Computed values

rev-vdW-DF2 run on CH2CH adsorbed on Ni/Si-terminated NiSi(111) (remark: this method missed its lab check) finished: formation energy relative to CH4(g) and H2(g) = 0.85 eV
GGA-PBEsol run on silicon (Si) (Fd-3m), under a constant hydrostatic tension of 2 GPa, in tension along [100], other stresses relaxed, stress and strain counted from the hydrostatic state (remark: not checked against measurements) finished: tensile σ_ideal (first true-stress peak) = 24.8 GPa, ε_eng at peak tensile stress = 25 %
HSE06 (partly with r2SCAN force constants) + T-matrix and Boltzmann transport run on magnesia (MgO) (Fm-3m), Cu interstitial, charge +1, no free-carrier scattering, 1e20 defects/cm³ (remark: the same calculation in r2SCAN missed its lab check on dopants that give free carriers; the defect's scattering is probably a little low; may not be converged in the phonon mesh; rough, as an atom is too loosely held to be harmonic) finished: 300 K lattice thermal conductivity with phonon MFPs boundary-limited to 20 nm = 14.4 W m-1 K-1, 300 K lattice thermal conductivity with phonon MFPs boundary-limited to 100 nm = 21.1 W m-1 K-1, 300 K lattice thermal conductivity with phonon MFPs boundary-limited to 1000 nm = 26.9 W m-1 K-1
B3LYP-D4/C-PCM run on second transition state in the aqueous cleavage of the Si-O bond of Si(CH2Cl)(OH)2-OSiH3 (a cluster model of a low-k film or a silane's monolayer) by water (helped by H3PO4), 3 further explicit waters, etchant at 1 mol/L, associative path; at this point: Si-O breaks and H transfer finished: Si-O bond distance (bond to the leaving group) = 1.926 angstrom, imag. freq. (abs. value) = 531 cm^-1
LAK run on KSn2 (P63/mmc), r2SCAN structure finished: average Fermi velocity = 9.00 ×10⁵ m/s
r²SCAN run on Te diffusion along the Σ5 (210)[001] symmetric tilt grain boundary in fcc Ag (remark: this method missed its lab check) finished: ΔE_seg (reference: most stable solute site in bulk Ag, negative = segregation favored) = -0.62 eV
DFT-LDA run on Hf0.5Zr0.5O2 with the monoclinic P21/c structure and 6.25% cationic substitution by Ge, clamped to the polar phase's (001) plane at 0% biaxial strain, in its own lowest orientation, one quasi-random Hf15Zr15Ge2O64 cell (remark: not checked against measurements) finished: shortest edge length of the pseudo-cubic unit cell = 4.977 angstrom, middle pseudocubic lattice parameter = 5.209 angstrom, longest edge of the pseudocubic cell = 5.214 angstrom
BEEF-vdW on rev-vdW-DF2 geometries run on pristine (001) facet of monoclinic-phase WO3, ordered monolayer of the phosphonic acid C18H39O3P (R-PO(OH)2 → RPO3H* + H*, R = octadecyl, H* on a surface anion) (remark: this kind of calculation missed its lab check; at one density or more, protons moved, so the layer isn't quite the equation's product) finished: optimal packing density in terms of energy per molecule, comparing 1.84 and 3.69 = 1.84 molecules/nm²
r2SCAN+rVV10 run on a free-standing (-101) film of 8 cation layers cut from monoclinic (P21/c) HfO2, with 1 HF taken up on each face per 35 Å² cell (remark: the same calculation in HSE06 missed its lab check; sensitive to the arrangement of H; the k-mesh can miss a band edge) finished: ionization energy from the bulk VBM averaged over both surfaces = 7.67 eV
PBE0-D3(BJ)//ωB97X-D3(BJ) run on gas-phase dissociative ionization e⁻ + GaMe2(OCH2CF3) → GaMe(OCH2CF3)⁺ + CH3 + 2 e⁻ (remark: not checked against measurements) finished: thermodynamic threshold energy at 0 K = 9.68 eV
GGA-PBEsol run on the Σ33 (118)[1-10] symmetric tilt grain boundary in bcc W (remark: the same calculation in r2SCAN missed its lab check) finished: σGB (grain boundary energy) = 2.476 J/m2
ωB97M-V//ωB97X-D3(BJ) run on gas-phase oxidative addition RhCp + CH4 → RhH(CH3)Cp (remark: this method missed its lab check on transition metals' reaction enthalpies) finished: reaction enthalpy ΔHr (298 K) = -41.5 kJ/mol, Gibbs free energy of reaction at 100 °C and 1 bar = 8.1 kJ/mol, Gibbs free energy of reaction at 200 °C and 1 bar = 21.7 kJ/mol, Gibbs free energy of reaction at 300 °C and 1 bar = 35.0 kJ/mol, Gibbs free energy of reaction at 400 °C and 1 bar = 48.0 kJ/mol